When P substituting for N in rock-salt TiN in Fm-3m (1 in 16) is calculated with r²SCAN, the energy of substitution is 4.3 eV.

We ran WC on a P_Se center in orthorhombic ordered Hg0.5Zn0.5S0.5Se0.5 in Pmm2 (1 in 8) (remark: doubtful: it includes the strain energy of another functional's geometry) and found that its energy of substitution is 1.2 eV.

When an O_N center (site 3 of 8) in monoclinic ordered Ge0.5Si2.5N4 in Pm (1 in 16) is calculated with PBEsol, the energy of substitution is 0.2 eV.

We ran TPSS on a Mo_Hf center (next to 6 N) in trigonal Hf2NbCN2 in P3m1 (1 in 8) (remark: doubtful: it includes the strain energy of another functional's geometry) and found that its energy of substitution is 3.2 eV.

When an O_N center (next to 3 Ge and 1 Zn) in rhombohedral ZnGeN2 (zinc germanium nitride) in R3m (1 in 14) is calculated with LDA (remark: doubtful: it includes the strain energy of another functional's geometry), the energy of substitution is -0.7 eV.

When a Cu_Mn center in orthorhombic Rb2MnS2 in Ibam (1 in 6) is calculated with r2SCAN+rVV10 (remark: not the ground state; doubtful: it includes the strain energy of another functional's geometry), the energy of substitution is 1.9 eV.

When a S_B center in tetragonal YB2C2 in P4/mbm (1 in 16) is calculated with PET-OMat-S (machine-learned potential), the energy of substitution is 4.3 eV.

When Ga substituting for Si (next to 3 Ge, 2 Si and 5 W) in W3GeSi5 in Fmm2 (1 in 15) is calculated with PBEsol, the energy of substitution is 0.5 eV.

We ran PBE+D3 on Ca substituting for Sr in cubic SrF2 in Fm-3m (1 in 8) (remark: doubtful: it includes the strain energy of another functional's geometry) and found that its energy of substitution is 0.1 eV.

When an In_Ge center in rhombohedral GeSb2Te4 (GST124) in R-3m (1 in 4) is calculated with rev-vdW-DF2 (remark: doubtful: it includes the strain energy of another functional's geometry), the energy of substitution is -0.8 eV.

We ran PBEsol on a P_C center in rhombohedral TiNbC2 in R-3m (1 in 14) and found that its energy of substitution is 1.1 eV.

We ran PBE on a Cl_O center (3-fold site) in monoclinic Ba2LaNbO6 in C2/m (1 in 18) and found that its energy of substitution is 3.3 eV.

We ran PBE on I substituting for S (site 3 of 3) in Al2S3 in Cc (1 in 18) and found that its energy of substitution is 2.4 eV.

When a Se_S center (site 6 of 9) in monoclinic tantalum trisulfide (1 in 36) is calculated with optB88-vdW (remark: doubtful: it includes the strain energy of another functional's geometry), the energy of substitution is 0.8 eV.

We ran r²SCAN on a P_S center in tetragonal ordered Hg0.5Cd0.5S0.5Te0.5 in P-4m2 (1 in 8) and found that its energy of substitution is 1.5 eV.

We ran PBEsol on a Ti_W center (site 1 of 2) in orthorhombic ordered W0.8Mo0.2Si2 in Fmmm (1 in 12) and found that its energy of substitution is -0.3 eV.